According to r2SCAN, the (1 0 2) IrCuGa₂ surface (P4/mmm, No. 123) has a surface formation energy of 0.93 J m-2.
At the r2SCAN level, the (1 0 2) Hg₂Zn₂Se₃S surface (C2, No. 5) shows a surface formation energy of 0.32 J m-2.
At the r2SCAN level, the (0001) surface of RbZr2Ir3Pt2Al2As2 (P-3m1) shows a surface formation energy of 0.46 J m-2.
According to r2SCAN, the (0 0 1) Hf₃TiO₆ surface (Cmm2, No. 35) has a surface formation energy of 1.44 J m-2.
According to r2SCAN, the (0 0 1) TiIr surface (Cmcm, No. 63) has a surface formation energy of 2.40 J m-2.
At the r2SCAN level, the (101̄3) TiPd₃ surface (P6₃/mmc, No. 194) shows a surface formation energy of 1.87 J m-2.
At the r2SCAN level, the (011̄2) Pt₃Ga₂Si₄ surface (P3̄m1, No. 164) shows a surface formation energy of 1.13 J m-2.
At the r2SCAN level, the (20-1) surface of Ca4EuO(BO3)3 (Cm) shows a surface formation energy of 0.75 J m-2.
At the r2SCAN level, the (211) surface of La2O3 (Pbcn) (remark: perhaps lowered by a distortion) shows a surface formation energy of 0.90 J m-2.
According to r2SCAN, the (1 3 1) La₂WO₆ surface (Ccce, No. 68) has a surface formation energy of 0.63 J m-2.
According to r2SCAN, the (1 0 0) In₃Ti₈O₁₇ surface (C2/m, No. 12) has a surface formation energy of 0.40 J m-2.
According to r2SCAN, the (1 1̄ 0) MnGa₃Nb₁₁MoO₃₆ surface (P1, No. 1) has a surface formation energy of 0.69 J m-2.
At the r2SCAN+rVV10 level, the (1 1 1) NaLi₂Sb surface (Fm3̄m, No. 225) (remark: may be polar) shows a surface formation energy of 0.76 J m-2.
According to r2SCAN, the (202̄1) Mg₃₂TeSe₂₅S₆ surface (P6̄m2, No. 187) has a surface formation energy of 0.64 J m-2.
At the r2SCAN level, the (1 0 2̄) Hf₉Ta₇N₂₄ surface (Pm, No. 6) (remark: perhaps lowered by a distortion) shows a surface formation energy of 1.73 J m-2.
At the r2SCAN+U+rVV10 level, the (0 0 1) TaVO₅ surface (P4/n, No. 85) shows a surface formation energy of 0.70 J m-2.